Calculated properties

Compound  Space group  Case  Theory  Remark  Result  measured
Zr4WC5  R-3m  -  DFT (r2SCAN)  -  DOS within ~0.4 eV of EF 0.207 states/eV per atom  -
In2GaAlN4  Cm  neutral antisite indium on the gallium sublattice (site 1 of 2), 32-atom cell  DFT (PBE)  -  mean outward relaxation of the nearest neighbours around the defect 0.150 angstrom; largest host-atom relaxation distance 0.161 angstrom  -
IrV  -  (110) film, about 8 Å thick, with Al for the outermost Ir  DFT (PBEsol)  -  average distance from each atom to its closest neighbor 2.566 angstrom; vertical distance between the top and bottom atoms 5.856 angstrom; nearest-neighbour distance from a substitution site to the rest of the slab 2.657 angstrom  -
Y2TaNbO8  C2  -  mBJ  -  calculated Eg 4.47 eV  -
ScIn3O6  R3  -  DFT (PBEsol)  -  CBM effective mass 0.26 m_e  -
tin disulfide  I41/amd  bromine atom occupying a sulfur lattice site, 1 in 16  DFT (PBE)  -  substitution energy -0.20 eV  -
In4AlN5  C2/m  -  PET-OMat-S (machine-learned potential)  -  polycrystalline shear modulus in the Voigt-Reuss-Hill approximation 94.91 GPa; Hill-averaged Young's modulus 239.3 GPa; Poisson's ratio (Voigt–Reuss–Hill average) 0.261; longitudinal acoustic velocity (polycrystalline average) 6.217 km s⁻¹; polycrystalline shear wave velocity 3.537 km s⁻¹; Debye temperature (elastic) 508.8 K  -
Si2CGe  P3m1  boron atom occupying a silicon lattice site (4-fold site), 1 in 18  DFT (PBEsol)  -  substitution energy -0.93 eV  -
B2 ScAg  Pm-3m  zirconium atom occupying a scandium lattice site, 1 in 16  DFT (r2SCAN)  -  DOS within ~0.4 eV of EF 0.870 states/eV per atom  -
calcium metavanadate  C2/m  (110) slab, 13.7 Å film  DFT (PBEsol)  -  E_surf 0.52 J m-2  -
cobalt  Fm-3m  (001) slab, 8.7 Å film  revPBE  -  work function 4.23 eV  Co (fcc, Fm-3m): work function 5 eV
HfSiC2  R3m  -  HSE06@PBE  -  calculated Eg 2.06 eV  -
W2MoC3  Cm  -  SCAN  -  calculated Eg 0.00 eV  -
Ga2Al2SbAs3  Amm2  neutral vacant arsenic site (site 2 of 2), 48-atom cell  DFT (r2SCAN)  -  calculated energy gap between occupied and unoccupied states 0.000 eV  -
Nb  Im-3m  -  DFT (r2SCAN)  -  incompressibility 177 GPa  bulk modulus 170 GPa (bcc)
LiBi2  Cmcm  (010) slab, 15.3 Å film  MACE-MPA-0 (machine-learned potential)  -  E_surf 0.44 J m-2  -
1T-SnSSe  -  -  PBE+D3(BJ)  -  volume per atom 23.9 A^3/atom  -
rock-salt PbTe  Fm-3m  (001) surface, 6.4 Å film  WC  -  E_surf 0.19 J m-2  -
InGa5Te6  Cm  -  rev-vdW-DF2  -  E_form -0.32 eV atom⁻¹  -
TaWSi4  Cmmm  vanadium atom occupying a tantalum lattice site, 1 in 6  DFT (PBEsol)  -  DOS within ~0.4 eV of EF 0.261 states/eV per atom  -
Sc4AlInN6  Cmmm  (010) slab, 20.2 Å film  PET-MAD-S 1.6+D3(BJ) (machine-learned potential)  -  E_surf 1.49 J m-2  -
TiTaC  Imma  (110) surface, 4.3 Å film  PET-OMAD-S (machine-learned potential)  -  E_surf 2.29 J m-2  -
cadmium telluride  -  -  DFT (PBEsol)  doubtful  static k value 12.7  static permittivity 10.2 (zincblende, 300 K)
thortveitite-type In2Ge2O7  C2/m  N substituting for O (site 3 of 3), 1 in 21  DFT (r2SCAN)  -  unit-cell parameter a 6.680 angstrom; b 8.886 angstrom; unit-cell parameter c 4.980 angstrom; mean dopant–nearest-neighbour distance 1.817 angstrom; relative variation of the volume per atom 0.685 %  -
Sn2GeSe6  P-31m  -  PBE+D3(BJ)  without LO-TO splitting  highest Γ-point phonon frequency 256 1/cm  -
VW3  Cmmm  -  DFT (r2SCAN)  -  unit-cell parameter a 3.127 angstrom; b 4.463 angstrom; unit-cell parameter c 8.750 angstrom; crystallographic density Dx 16.38 g/cm3; average distance from each atom to its closest neighbor 2.663 angstrom; minimum distance between any two atoms 2.642 angstrom  -
wurtzite CdSe  P63mc  (11-20) surface, 4.3 Å film  DFT (PBEsol)  -  calculated Eg 2.16 eV  bulk CdSe (hexagonal, P63mc): band gap 1.7 eV
CaZrAl2Pb2  I4mm  (100) slab, 8.5 Å film  DFT (LDA)  -  average distance from each atom to its closest neighbor 2.903 angstrom; height difference between the highest and lowest nuclei in the film 7.164 angstrom; minimum distance between any two atoms 2.809 angstrom  -
B4Ge  Cm  -  DFT (PBEsol)  -  calculated Eg 0.00 eV  -
Co3Al4  Cm  -  DFT (PBEsol)  -  volume per atom 12.7 A^3/atom  -
Bi4Sb2STe8  P-1  tin atom occupying a bismuth lattice site (next to 2 S and 4 Te), 1 in 8  r2SCAN+rVV10  -  substitution energy 0.28 eV  -
ZnCd2Se2Te  P3m1  -  HSE06@PBE  -  calculated Eg 1.31 eV  -